Computed values

The reaction Si-C + CH3OH → Si-OCH3 + H-C of one molecule with one Si-C bond in amorphous Si-O-C network in which 9% of the atoms are C and none are H (model stoichiometry Si42C10O64) (for the bond with the lowest-energy transition state found) was studied in r²SCAN+rVV10 (remark: barely checked against measurements; the glass is a bond-switching model; probably about 0.2 eV too low, to judge by coupled cluster on molecules), where its transition-state energy above the molecule's lowest state beside the bond equals 0.73 eV.
The reaction Al-O-H* + Hf(NMe2)4 → Al-O-Hf(NMe2)3* + HNMe2 (next cycle's ligand exchange; following O-H* + AlMe3 → O-AlMe2* + CH4 and then O-AlMe2* + H2O → O-AlMe(OH)* + CH4 and then O-AlMe(OH)* + H2O → O-Al(OH)2* + CH4; the grafted Al is bonded to one O and one OH of the surface) on hydroxylated (101) surface of α-cristobalite SiO2, 4.9 OH nm⁻², all single silanols (surface cell area 1.63 nm²) was studied in RPBE//r²SCAN+rVV10 (remark: r2SCAN+rVV10 missed its lab check on barriers; a barrierless path may exist; a higher saddle may lie on the way; a lower path may exist; other bonds change too; the starting surface has a lower form), where its E_a from the adsorbed state equals 0.49 eV, its transition-state energy relative to the separated reactants equals 0.01 eV and its E_a,rev (from adsorbed products) equals 0.67 eV.
The etch step (*Ge)2(*GeH)Ge(SH) + H2O(g) + H2O(g) → (*Ge)2(*GeH)Ge(OH) + H2O(g) + H2S(g) (H2O replacing SH, with a second H2O as the proton's relay) on Ge(100)-(2×1) slab, one SH plus one H per dimer, every SH on the same row side (site atom Ge initially bonded to S (2.26 Å) and three Ge (2.45, 2.46, 2.50 Å), 1.28 nm² supercell) was studied in rev-vdW-DF2//r²SCAN+rVV10 (remark: r2SCAN+rVV10 missed its lab check on barriers), where its E_a from the adsorbed state equals 1.23 eV, its transition-state energy relative to the separated reactants equals 0.31 eV, its reverse activation barrier relative to the adsorbed products equals 0.06 eV and its effective barrier including desorption, defined as the largest rise from any state to a later state equals 1.41 eV.
Within r²SCAN+rVV10, the reaction GaH(g) + H* → GaH2* (insertion in a surface bond) at a surface N atom on InN(000-1):H (75% H coverage of the top-layer atoms, lateral cell area 1.30 nm²) (remark: not checked against measurements) is found to have an E_a from the adsorbed state of 1.26 eV, a transition-state energy relative to the separated reactants of -0.46 eV and an E_a,rev of 1.22 eV.
Within RPBE//r²SCAN+rVV10, the etch step (*Ge)(*Si)GeCl2 + Cl(g) → (*Ge)GeCl3 + *Si• (Cl• breaking the Ge-Si back bond, from the Ge side; once the site has reacted with 1 Cl2) on 2×1-reconstructed Si0.5Ge0.5(100) surface, one Cl per dimer atom (at a site where one Ge atom starts bonded to Cl at 2.18, Cl at 2.27, Si at 2.44, Ge at 2.53 Å, 1.22 nm² cell) (remark: r2SCAN+rVV10 missed its lab check on barriers; includes the strain of a crowded layer; one random arrangement of the alloy; semilocal DFT tends to lower or remove radicals' barriers; the path was followed in a higher electronic state; the saddle may be that of another motion) is found to have an E_a from the adsorbed state of 0.58 eV and a reverse reaction barrier of 1.90 eV.
Within RPBE//r²SCAN+rVV10, the etch step (*N)SnF3 + HF(g) + H2O(g) → *NH + H2O(g) + SnF4(g) (HF breaking the last Sn-N back bond, with H2O as the proton's relay; once the site has reacted with 2 HF; Sn in place of the reacting Si atom; the site also has a dative bond to *NH; the site also has a dative bond to *NH2) on (0001) face of beta-Si3N4 carrying 6.0 NH2 and 6.0 NH groups per square nanometer (1.50 nm² supercell) (remark: r2SCAN+rVV10 missed its lab check on barriers; a higher saddle may lie on the way; a proton is already shared or passed in the adsorbed state; the saddle covers only part of the step) is found to have an E_a (from the adsorbed state) of 1.65 eV.
The etch step (*Si)SiF3 + Cl(g) → *Si• + SiClF3(g) (Cl• breaking the last Si-Si back bond; once the site has reacted with 2 F2) on Si(111) with every top Si atom bearing a single F (surface unit cell of 1.15 nm²) was studied in r²SCAN+rVV10 (remark: this method missed its lab check on barriers; an adsorbed atom starts beneath the surface; semilocal DFT tends to lower or remove radicals' barriers), where its E_a from the adsorbed state equals 0.12 eV.
Within RPBE//r²SCAN+rVV10, the reaction AlMe3 → AlMe2* + Me* (dissociative adsorption) on bare Ni(111) (0.83 nm² cell) (remark: r2SCAN+rVV10 missed its lab check on barriers; a lower path may exist) is found to have an E_a from the adsorbed state of 0.03 eV, a transition-state energy relative to the separated reactants of -0.06 eV and an E_a,rev of 0.35 eV.
Within RPBE//r²SCAN+rVV10, the reaction In (adatom) + As (top layer) → In (top layer) + As (adatom) (an adatom's exchange into the top layer) on clean Si(001)-2×1, with its top layer of As (2.36 nm² cell) (remark: not checked against measurements; a higher saddle may lie on the way) is found to have an E_a of 1.46 eV and an E_a,rev of 0.69 eV.
Within RPBE//r²SCAN+rVV10, the ligand transfer F* + Zn(C2H5)2 → C2H5* + ZnF(C2H5), which hands C2H5 to a top Al atom (originally bonded to 2 O and 2 F) on fluorinated α-Al2O3(0001), θ(F) = 10.2 nm⁻² (surface unit cell of 1.37 nm²) (remark: r2SCAN+rVV10 missed its lab check on barriers; the starting site has a lower form) is found to have an E_a from the adsorbed state of -0.05 eV, a transition-state energy relative to the separated reactants of 0.45 eV and a reverse activation barrier relative to the adsorbed products of 0.09 eV.
Within HSE06-D3(BJ)//r²SCAN+rVV10 with a ωB97M-V cluster correction, the reaction BH2* → BH* + H* (decomposition of an adsorbed fragment; the group's H moves to a surface C atom that is two bonds from its site) at two neighbouring top atoms (C-BH2 and bare C) on diamond(111) that is otherwise H-covered (0.88 nm² surface cell) (remark: r2SCAN+rVV10 missed its lab check on barriers) is found to have an E_a of 1.17 eV and an E_a,rev of 1.06 eV.
The reaction TiCl3* → TiCl2* + Cl* (further dissociation; following TiCl4 → TiCl3* + Cl*; the grafted Ti is bonded to one N of the surface) on bare TiN(100) facet (surface cell area 1.16 nm²) was studied in r²SCAN+rVV10 (remark: not checked against measurements), where its E_a equals 1.06 eV and its E_a,rev equals 0.16 eV.
The reaction HfCl4 → HfCl3* + Cl* (dissociative adsorption) on bare monoclinic WO3(001) (surface cell area 1.08 nm²) was studied in ωB97M-V//r²SCAN+rVV10 (remark: r2SCAN+rVV10 missed its lab check on barriers; the saddle may be that of another motion), where its E_a from the adsorbed state equals 0.44 eV, its transition-state energy relative to the separated reactants equals -1.09 eV, its E_a,rev equals 0.17 eV and its overall reaction barrier, maximum energy rise from any state to a subsequent state equals 0.44 eV.
The reaction Al(CH3)3(g) → Al(CH3)2* + CH3* (dissociative adsorption; Al(CH3)2 goes to the Ga atom and CH3 to the As atom) at two top atoms that face each other across a trough (bare Ga and bare As) on clean GaAs(110) (1.35 nm² cell) was studied in RPBE//r²SCAN+rVV10 (remark: r2SCAN+rVV10 missed its lab check on barriers), where its E_a from the adsorbed state equals 2.04 eV, its transition-state energy relative to the separated reactants equals 2.04 eV and its E_a,rev equals 1.08 eV.
Within r²SCAN+rVV10, the reaction OH* + H* → H2O(g) (recombinative desorption) at an adatom and the nearest rest atom (N-H and Al-OH) on (2×2) N-adatom reconstruction of AlN(0001) (otherwise H-covered) (surface cell area 1.00 nm²) (remark: this method missed its lab check on barriers; the saddle may be that of another motion) is found to have an E_a of 2.85 eV.